Calculated properties

According to DFT (PBEsol), CsClF in I4/mmm, #139 has a bulk modulus of 20 GPa.